[r²SCAN] LaN2 [C2/c, no. 15]: volume = 14.8 Å³/atom
[r²SCAN] IrIn2 [Fddd, no. 70]: volume = 20.0 Å³/atom
[GGA-PBEsol] KCuP [P-6m2]: phonon-limited resistivity at 300 K along the best direction = 21.19 μΩ cm, ratio of the highest to the lowest resistivity by direction = 43.91, phonon-limited resistivity at 77 K by Ziman's formula = 5.35 μΩ cm, rise of the phonon-limited resistivity with temperature at 300 K = 0.36 % per K, Drude lifetime of the electrons at 300 K = 7.4 fs, plasma energy in PBEsol = 4.59 eV
[PBE0] LiF [Fm-3m]: magnetic moment = 0.00 μB/atom
[r2SCAN, for the best-conducting or the mean polarisation] Ca2IrAl [R3m], wavelength: 633, thickness: 10: energy of the lowest plasmon for the best-conducting or the mean polarisation = 8.71 eV
[GGA-PBEsol] Ba2NbO2F4 [I4/mmm, no. 139]: density = 5.99 g/cm³, states at Fermi level = 0.22 per eV per atom
[r²SCAN] YMoGe [P4/nmm]: volume = 19.9 Å³/atom
[r²SCAN] CaPt2Zn3 [P6/mmm, no. 191]: volume = 17.4 Å³/atom
[r²SCAN] Lu3S4 [I4/mmm]: magnetic moment = 0.00 μB/atom
[r²SCAN] La4RuPb2 [I-42d]: spin polarisation of the current, negative for the minority spin = 0.0 %, lowest plasma frequency of any direction = 1.51 eV, highest plasma frequency of any direction = 1.55 eV, resistivity times mean free path = 39.7 10⁻¹⁶ Ω m², resistivity times mean free path, along the best axis = 39.3 10⁻¹⁶ Ω m², resistivity times mean free path, along the worst axis = 40.0 10⁻¹⁶ Ω m²
[full matrix elements in PBEsol, on HSE06's bands] LiRhSeS [P3m1, no. 156], carriers: holes: hole mobility from full matrix elements = 79 cm²/(V s)
[PBEsol, quasi-harmonic to first order] ZrNbSi [I4/mmm, no. 139]: mean linear thermal expansion at 300 K by PBEsol = 6.2 10⁻⁶/K, mean linear thermal expansion from 300 to 1000 K by PBEsol = 6.9 10⁻⁶/K, mean Grüneisen parameter at 300 K by PBEsol = 1.40, thermal pressure coefficient at 300 K by PBEsol = 2.97 MPa/K
[r2SCAN+rVV10] Ba2SeCl2 [P-3m1, no. 164]: magnetic moment = 0.00 μB/atom
[r²SCAN] thortveitite-type indium disilicate: theoretical Kane energy of the transition across the least direct gap = 1.10 eV
[r2SCAN+rVV10] KSnTaS5 [P1]: density = 4.00 g/cm³, cohesive energy = 4.48 eV/atom
[r²SCAN] CsInSn2Te6 [P1]: density = 5.03 g/cm³, energy above competing phases = -19 meV/atom, cohesive energy = 2.82 eV/atom
[r²SCAN] TlHgTaF6 [F-43m, no. 216]: static dielectric constant = 7.9
[r2SCAN+rVV10] Fe2Ga2S5 [P-3m1, no. 164]: holes' distance to the next band at their edge = 0.25 eV, electrons' least distance to the next band, among the states near their edge = 0.00 eV, holes' least distance to the next band, among the states near their edge = 0.12 eV
[r2SCAN, of the electrons alone, at long wavelengths] Li2BiInS4 [P2/c, no. 13]: refractive index = 3.031, birefringence = 0.385
[r2SCAN+rVV10 with independent particles and HSE06's gap] ordered K0.5Na0.5BeF3 [P1, no. 1], gap: HSE06, wavelength: 589, thickness: 500: electronic permittivity by independent particles = 1.73
[r²SCAN] lithium monoboride [P6_3/mmc, no. 194]: phonon-limited resistivity at 300 K along the best direction = 4.52 μΩ cm, ratio of the highest to the lowest resistivity by direction = 10.07, phonon-limited resistivity at 77 K by Ziman's formula in r2SCAN = 1.10 μΩ cm, rise of the phonon-limited resistivity with temperature at 300 K in r2SCAN = 0.425 % per K, Drude lifetime of the electrons at 300 K in r2SCAN = 17.8 fs, plasma energy in r2SCAN = 4.93 eV
[r2SCAN, of the electrons alone, at long wavelengths] bismuth pentafluoride [I4/m, no. 87]: birefringence = 0.014, refractive index = 1.615
[r2SCAN+rVV10] NaNbS2 [P6_3/mmc, no. 194]: density = 4.23 g/cm³, energy above competing phases = -61 meV/atom, cohesive energy = 4.96 eV/atom
[r²SCAN] CaAg2Al3 [P6/mmm, no. 191]: share of sunlight that a flat surface absorbs = 37 %, plasmonic quality −ε1/ε2 at 300 nm = 0.79, reflectance at 300 nm = 58 %, transmittance of daylight through a film 10 nm thick = 24 %, contrast of the reflectance between polarisations at 300 nm = 1 points, ratio of the second-greatest to the greatest of the three principal plasma energies = 0.98